beta-rhenium tetrachloride, at T = 300 K | r²SCAN+rVV10 | frequency below which heat is carried (50%) 32 cm-1 | frequency below which heat is carried (90%) 61 cm-1
magnesium sesquicarbide (Mg2C3) (space group C2/m, no. 12), at T = 300 K | r2SCAN | frequency below which heat is carried (50%) 132 cm-1 | frequency below which heat is carried (90%) 303 cm-1
AgAlCr4S8 (space group F-43m, no. 216), at T = 300 K | r2SCAN | frequency below which heat is carried (50%) 40 cm-1 | frequency below which heat is carried (90%) 168 cm-1
Bi2MgPtO6 (space group P21/c, no. 14), at T = 600 K | r2SCAN | frequency below which heat is carried (50%) 42 cm-1 | frequency below which heat is carried (90%) 152 cm-1
Zn2CoTeO6 (space group C2/c), at 600 K | r²SCAN+U | frequency below which heat is carried (50%) 54 cm-1 | frequency below which heat is carried (90%) 117 cm-1
Ba2ZnSe3 (space group Pnma, no. 62), at T = 300 K | r²SCAN+rVV10 | frequency below which heat is carried (50%) 37 cm-1 | frequency below which heat is carried (90%) 91 cm-1
SrGa2Se2S2 (space group Cccm, no. 66), at T = 300 K | r²SCAN+rVV10 | frequency below which heat is carried (50%) 41 cm-1 | frequency below which heat is carried (90%) 135 cm-1
MgZnF4 (space group Pnc2), at 300 K | r2SCAN | frequency below which heat is carried (50%) 76 cm-1 | frequency below which heat is carried (90%) 215 cm-1
AgMn2GeTe4 (space group I-42m, no. 121), at T = 300 K | r²SCAN+rVV10 | frequency below which heat is carried (50%) 23 cm-1 | frequency below which heat is carried (90%) 77 cm-1
KSn2(PO4)3 (space group R-3, no. 148), at T = 600 K | r2SCAN | frequency below which heat is carried (50%) 46 cm-1 | frequency below which heat is carried (90%) 259 cm-1
AgGaGeO4 (space group I-4, no. 82), at T = 300 K | r2SCAN | frequency below which heat is carried (50%) 37 cm-1 | frequency below which heat is carried (90%) 150 cm-1
orthorhombic Nd2TiO5, at T = 600 K | r2SCAN | frequency below which heat is carried (50%) 52 cm-1 | frequency below which heat is carried (90%) 211 cm-1
CuHg2GaTe4 (space group I-42m), at 300 K | r²SCAN+rVV10 | frequency below which heat is carried (50%) 27 cm-1 | frequency below which heat is carried (90%) 75 cm-1
PdAuTeO6 (space group C2/c, no. 15), at T = 600 K | r2SCAN | frequency below which heat is carried (50%) 62 cm-1 | frequency below which heat is carried (90%) 172 cm-1
BaAl2Sb2O7 (space group R32, no. 155), at T = 300 K | r2SCAN | frequency below which heat is carried (50%) 46 cm-1 | frequency below which heat is carried (90%) 133 cm-1
Cs2Li2GeO4 (space group P-1), at 300 K | r2SCAN | frequency below which heat is carried (50%) 34 cm-1 | frequency below which heat is carried (90%) 190 cm-1
Cd4Te3S (space group Pmm2), at 300 K | r²SCAN+rVV10 | frequency below which heat is carried (50%) 22 cm-1 | frequency below which heat is carried (90%) 59 cm-1
La3AgGeS7 (space group P63, no. 173), at T = 600 K | r2SCAN | frequency below which heat is carried (50%) 43 cm-1 | frequency below which heat is carried (90%) 87 cm-1
Ba2WMoO8 (space group I-4, no. 82), at T = 600 K | r2SCAN | frequency below which heat is carried (50%) 44 cm-1 | frequency below which heat is carried (90%) 184 cm-1
double perovskite LiBa2ReO6, at T = 300 K | r2SCAN | frequency below which heat is carried (50%) 63 cm-1 | frequency below which heat is carried (90%) 350 cm-1
Cu2ZnSnSe4 (space group I-42m), at 300 K | r2SCAN | frequency below which heat is carried (50%) 28 cm-1 | frequency below which heat is carried (90%) 75 cm-1
CaCuN (space group P42/mmc), at 300 K | r2SCAN | frequency below which heat is carried (50%) 121 cm-1 | frequency below which heat is carried (90%) 236 cm-1
CaBiSbO6 (space group P-31c, no. 163), at T = 300 K | r2SCAN | frequency below which heat is carried (50%) 60 cm-1 | frequency below which heat is carried (90%) 178 cm-1
scandium vanadate (ScVO4) (space group Cmcm, no. 63), at T = 300 K | r2SCAN | frequency below which heat is carried (50%) 86 cm-1 | frequency below which heat is carried (90%) 248 cm-1
BaMg2FeH8 (space group P-3m1, no. 164), at T = 300 K | r2SCAN | frequency below which heat is carried (50%) 70 cm-1 | frequency below which heat is carried (90%) 217 cm-1
MgInRhO4 (space group P4122, no. 91), at T = 600 K | r2SCAN | frequency below which heat is carried (50%) 61 cm-1 | frequency below which heat is carried (90%) 133 cm-1
8H-silicon carbide, at T = 300 K | r2SCAN | frequency below which heat is carried (50%) 173 cm-1 | frequency below which heat is carried (90%) 363 cm-1
Tm2CdS4 (space group Fd-3m), at 600 K | r2SCAN | frequency below which heat is carried (50%) 27 cm-1 | frequency below which heat is carried (90%) 90 cm-1
Mn5Ge3 (space group P63/mcm), at 300 K | r2SCAN | frequency below which heat is carried (50%) 86 cm-1 | frequency below which heat is carried (90%) 226 cm-1
V2GaC MAX phase, at T = 300 K | r2SCAN | frequency below which heat is carried (50%) 136 cm-1 | frequency below which heat is carried (90%) 266 cm-1
Mg14CdZnO16 (space group P4/mmm, no. 123), at T = 600 K | r2SCAN | frequency below which heat is carried (50%) 65 cm-1 | frequency below which heat is carried (90%) 285 cm-1
PtSe (space group P42/mmc, no. 131), at T = 300 K | r2SCAN | frequency below which heat is carried (50%) 45 cm-1 | frequency below which heat is carried (90%) 97 cm-1